DFT results

Compound	Space group	System	Theory	Remark	ΔE_sub [eV]
Ba2AgZn7	P-4m2	Au substituting for Zn (site 3 of 5), 1 in 28	r2SCAN+D4	doubtful: it includes the strain energy of another functional's geometry	-0.8
In₆P₅As	Pmm2, No. 25	substitutional zinc on the indium site (Zn_In) (site 4 of 4), 1 in 12	MS-PBEl	doubtful: it includes the strain energy of another functional's geometry	0.7
Hf4ZrS10	P-3m1	Ta substituting for Hf (site 2 of 2), 1 in 12	HSE06+D3(BJ)	doubtful: it includes the strain energy of another functional's geometry	2.6
L12 TiCo₃	-	substitutional iron on the cobalt site (Fe_Co), 1 in 24	DFT-r2SCAN	doubtful	0.1
Au₄Hf₂ZrSn₄	Fmm2, No. 42	substitutional indium on the tin site (In_Sn) (site 1 of 2), 1 in 12	DFT-r2SCAN	-	0.5
CuMn₂Sn₂	P2/c, No. 13	substitutional bismuth on the tin site (Bi_Sn) (6-fold site), 1 in 12	DFT-r2SCAN	-	0.5
Ta₃Cr₈Ga	P3m1, No. 156	substitutional molybdenum on the chromium site (Mo_Cr) (site 2 of 4), 1 in 24	DFT-PBEsol	-	0.4
Ba₄Ru₃O₁₀	Cmce, No. 64	substitutional phosphorus on the oxygen site (P_O) (site 1 of 4), 1 in 20	DFT-PBEsol	doubtful	3.9
In₃N₂P	Cc, No. 9	substitutional germanium on the phosphorus site (Ge_P), 1 in 6	DFT-PBEsol	-	1.6
ordered Hf₀.₂₅Zr₀.₇₅Sb₀.₅P₀.₅	P3m1, No. 156	substitutional selenium on the phosphorus site (Se_P) (next to 3 Hf and 3 Zr), 1 in 8	TM	-	0.7
2H-niobium(IV) sulfide	P6₃/mmc, No. 194	substitutional bismuth on the sulfur site (Bi_S), 1 in 16	DFT-HSE06	doubtful: it includes the strain energy of another functional's geometry	1.6
Ba3Tb2O5Cl2	I4/mmm	Br substituting for Cl, 1 in 4	DFT-r2SCAN	doubtful	0.4
In₆AlP₃As₄	Cm, No. 8	substitutional tin on the arsenic site (Sn_As) (site 4 of 4), 1 in 12	AM05	doubtful: it includes the strain energy of another functional's geometry	0.4
Sc₂Pd₅Al	Pbam, No. 55	substitutional platinum on the palladium site (Pt_Pd) (next to 2 Al, 7 Pd and 4 Sc), 1 in 20	DFT-PBEsol	-	-0.5
ordered BaZr₀.₅Ti₀.₅O₃	Fm3̄m, No. 225	substitutional indium on the titanium site (In_Ti), 1 in 4	r2SCAN+rVV10	doubtful	7.2
Co3Pt2Ni3	P-4m2	Fe substituting for Co (next to 2 Co, 6 Ni and 4 Pt), 1 in 12	SevenNet-l3i5 (machine-learned potential)	-	0.0
Ni₅GaAs	P4/mmm, No. 123	substitutional cobalt on the arsenic site (Co_As), 1 in 4	GAM	-	3.1
chalcopyrite magnesium silicon arsenide	-	substitutional antimony on the silicon site (Sb_Si), 1 in 16	DFT-HSE06	doubtful: it includes the strain energy of another functional's geometry	1.8
La₄Bi₂AsN₂	C2/m, No. 12	substitutional antimony on the bismuth site (Sb_Bi), 1 in 6	DFT-PBEsol	-	-0.2
Zr₂WGe₂	P4/mbm, No. 127	substitutional hafnium on the zirconium site (Hf_Zr), 1 in 12	PET-OMAD-S (machine-learned potential)	-	0.2
Hf3Zr2Se6Te4	P3m1	V substituting for Zr (site 1 of 2), 1 in 6	r2SCAN+D3(BJ)	-	2.3
Li₂BaMg₂Si₂	R3̄m, No. 166	substitutional gallium on the lithium site (Ga_Li), 1 in 14	PET-MAD-S 1.6 (machine-learned potential)	-	0.3
ordered Hf₀.₇₅Zr₀.₂₅S₁.₂₅Te₀.₇₅	Pm, No. 6	substitutional iodine on the tellurium site (I_Te) (next to 2 Hf and 1 Zr), 1 in 6	MACE-MPA-0+D3(BJ) (machine-learned potential)	-	-0.7
ordered Hf₀.₅Ti₂.₅N₂O₃	Cm, No. 8	substitutional sulfur on the nitrogen site (S_N) (site 1 of 4), 1 in 12	DFT-HSE06	doubtful: it includes the strain energy of another functional's geometry	1.6